Simulation summary

Crystal & Symmetry & Case & Theory & Remark & Result \\
\hline
dissociation of adsorbed SiClF$_2$ into SiF$_2$* and Cl* on Si-terminated NiSi$_2$(111) & - & - & harmonic transition-state theory on optB88-vdW//rev-vdW-DF2 & the same calculation in rev-vdW-DF2 missed its lab check on barriers & log10(k$_1$/s⁻¹), forward step, T = 200 °C 3.2; log10(k$_1$/s⁻¹), forward step, T = 300 °C 4.8; log10(k$_1$/s⁻¹), forward step, T = 400 °C 5.9; log10 of the backward rate constant in site⁻¹ s⁻¹ at 300 °C and unit coverages 6.3 \\
reaction Mo(PhMe)* + O* → Mo(cyclo[C(CH2)CHCHCHCHCH])* + OH* on Mo(110) & - & - & rev-vdW-DF2 & the barrier may be far too high, as the path may not begin at the reactant's lowest pose & C–H distance in the transition state, breaking bond 1.49 Å; length of the forming H-O bond in the transition state 1.15 Å; absolute value of the transition-state imaginary frequency, frozen slab 1008 1/cm; Bader charge on the adsorbate in the transition state (net) -1.57 e; zero-point vibrational energy correction to the forward reaction barrier -0.11 eV \\
GaN (wurtzite), Ca content 4.17% and Hf content 4.17% of cation sites & - & stress-free, one quasi-random Ga44Ca2Hf2N48 cell, lowest unconstrained path found for polarization reversal in 48 formula units & HSE06 on r2SCAN+rVV10 geometries & - & calculated E$_g$ (at the transition state) 2.88 eV \\
wurtzite Al0.75Sc0.25N with Ga on 8.33% of the cation sites & - & (0001) film at +3% biaxial strain, one quasi-random Al32Sc12Ga4N48 cell & DFT (PBEsol) & the same calculation in r2SCAN+rVV10 missed its lab check & thickness-mode electromechanical coupling coefficient kt² 33.3 % \\
AlRu & Pm-3m & random substitution of ruthenium by copper, 2.8 per 100 lattice sites, or 6% of the Ru sites & DFT (PBEsol) & - & closest Cu···Cu contact 3.07 Å; smallest separation between any copper atom and its nearest ruthenium neighbour 2.86 Å; smallest separation between any copper atom and its nearest aluminum neighbour 2.58 Å; closest Ru···Ru contact 2.94 Å; smallest separation between any ruthenium atom and its nearest aluminum neighbour 2.52 Å; closest Al···Al contact 2.85 Å \\
amorphous Ga-Zn oxide (Ga:Zn = 1:2) & - & O atom (neighbours Ga at 1.85 Å (which has 3 O), Ga at 1.92 Å (4 O), Ga at 1.94 Å (4 O); 2.56 Å from the defect) at an O vacancy (charge +1; the missing O was bonded to 1 Ga and 2 Zn; nearest metals Zn at 1.6 Å, Ga at 1.8 Å, Zn at 2.4 Å, Ga at 3.2 Å and Zn at 3.4 Å) & r2SCAN meta-GGA & not checked against measurements; a learned potential made the glass; this form is never the stable one in HSE06 & ¹⁷O isotropic hyperfine coupling constant -48.6 MHz; principal ¹⁷O hyperfine coupling constant of smallest magnitude -37.8 MHz; intermediate-magnitude principal value of the ¹⁷O hyperfine tensor -38.1 MHz; principal ¹⁷O HFCC (largest in magnitude) -70.0 MHz \\
SiO2 on 4H-SiC(11-20) & - & C atom (bonded to 3 Si at 1.79 to 1.81 Å; 0.0 Å from the defect's centre; 0.8 Å into the 4H-SiC from the interface) at a C dangling bond (backed by three Si) (charge -1; 0.8 Å into the 4H-SiC from the interface) in a stack & PBEsol ΔSCF on HSE06 geometries & atoms' shifts narrowly missed their lab check; one small model of the interface & ΔBE (C 1s, same atom, with defect minus without) -2.15 eV; ΔE$_B$^initial(C 1s) vs. the same atom without the defect -1.74 eV; screening part of the defect-induced C 1s core-level shift (same atom, with vs. without the defect) -0.41 eV \\
(101) surface of α-cristobalite SiO$_2$ with a single-silanol density of 4.9 nm⁻² & - & etch step (*O)3Si(OCH3) + H2O(g) → (*O)2Si(OCH3)(OH) + *OH (H2O breaking the Si-O back bond), 1.63 nm² cell & r2SCAN+rVV10 & - & vacuum-aligned HOMO level of the starting slab -7.68 eV; slab conduction band minimum (CBM) including surface states, relative to vacuum, before reaction -1.42 eV; transition-state shift in the cell's outward dipole moment, referenced to the surface before the step 0.08 e Å \\
decomposition of adsorbed COH to adsorbed OH and adsorbed atomic carbon on the Pt(111) surface & - & - & optB88-vdW//rev-vdW-DF2 & not checked against measurements & reaction energy for separately adsorbed reactants and products 1.31 eV \\
sapphire (Al$_2$O$_3$) & - & substitutional P impurity at the Al site, charge -4, atom: O with 3 Al at 1.76 to 2.02 Å, 1 P at 1.81 Å and 1 O at 2.22 Å, 1.8 Å from the defect & r2SCAN ΔSCF & such values missed their lab check & E$_B$(O 1s) − E$_B$(O 1s, perfect crystal) -2.39 eV; initial-state O 1s binding-energy shift with respect to the pristine crystal -2.09 eV; screening contribution to the O 1s binding-energy shift with respect to the pristine crystal -0.30 eV \\
polar orthorhombic (Pca21) Hf$_{0.75}$Zr$_{0.25}$O$_2$ with Sc on 6.25% of the cation sites and compensating vacancies on 1.56% of the O sites & - & stress-free, one quasi-random Hf23Zr7Sc2O63 cell & r2SCAN+rVV10 & - & volume per cation site 33.31 Å3; ⟨δ$_{polar}$⟩ of the anions from fluorite sites 0.273 Å \\
second transition state in the aqueous cleavage of the Si-O bond of Si(OH)2-O in the ring Si(OH)2O(SiH2O)4 (a cluster model of SiO2) by HF & - & 3 further explicit waters, etchant at 1 mol/L, associative path; at this point: Si-O breaks and H transfer & B3LYP-D4/C-PCM & - & Si–O(leaving group) distance 1.904 Å; imaginary frequency magnitude 544 1/cm \\